{"formula": "monoclinic O8 Pb1 Pu1 V2", "sg": "C2/m", "xc": "r²SCAN", "formation energy [eV atom⁻¹]": -2.6}
{"formula": "monoclinic As4 Fe2 Pd2 Zr3", "sg": "Pm", "xc": "r²SCAN", "formation energy [eV atom⁻¹]": -0.8}
{"formula": "monoclinic Pd1 Sr8 Zn2", "sg": "C2/m", "xc": "r²SCAN+rVV10", "formation energy [eV atom⁻¹]": -0.1}
{"formula": "monoclinic Ba1 Br8 Mg1 Sr2", "sg": "P2/m", "xc": "r²SCAN+rVV10", "formation energy [eV atom⁻¹]": -2.2}
{"formula": "orthorhombic La1 N4 Nb2", "sg": "Cmcm", "xc": "r²SCAN", "formation energy [eV atom⁻¹]": -1.4}
{"formula": "monoclinic Ac2 O6 Pt1 Zn1", "sg": "P2₁/c", "xc": "r²SCAN", "formation energy [eV atom⁻¹]": -2.5}
{"formula": "triclinic Co1 Cs1 O8 Se2", "sg": "P1̄", "xc": "r²SCAN+U", "formation energy [eV atom⁻¹]": -1.1}
{"formula": "cubic cesium silver antimony iodide", "sg": "Fm3̄m", "xc": "r²SCAN+rVV10", "formation energy [eV atom⁻¹]": -0.9}
{"formula": "monoclinic Au8 In1 Mn2", "sg": "C2/m", "xc": "r²SCAN", "formation energy [eV atom⁻¹]": -0.2}
{"formula": "Na2Np2O7", "sg": "C2/m", "experimental value": "Na2Np2O7 (phase not stated): formation enthalpy = -2894 kJ/mol, or -2.7268 eV/atom (298.15 K)", "xc": "r²SCAN+U", "formation energy [eV atom⁻¹]": -2.8}
{"formula": "hexagonal Bi1 Ca3 N1", "sg": "P6₃/mmc", "xc": "r²SCAN+rVV10", "formation energy [eV atom⁻¹]": -1.2}
{"formula": "orthorhombic Ca2 Cu1 Pd2", "sg": "Immm", "xc": "r²SCAN", "formation energy [eV atom⁻¹]": -0.6}
{"formula": "tetragonal Ni4 Sc1 Si2", "sg": "P4₂/mnm", "xc": "r²SCAN", "formation energy [eV atom⁻¹]": -0.7}
{"formula": "monoclinic Br8 K2 Sn3", "sg": "C2/m", "xc": "r²SCAN+rVV10", "formation energy [eV atom⁻¹]": -1.2}
{"formula": "Zn2Mn2Nb2O9", "sg": "P-3c1", "xc": "r²SCAN+U", "formation energy [eV atom⁻¹]": -2.4}
{"formula": "rhombohedral Ag4 Cu1 S2", "sg": "R3̄m", "xc": "r²SCAN", "formation energy [eV atom⁻¹]": 0.0}